compound & space group & system & functional & E$_{vac}$ − E$_{CBM}$ [eV] \\
\hline
AlGa$_{2}$AsSb$_{2}$(010) surface & Imm2 & 8.6 Å film & HSE06@PBE & 3.68 \\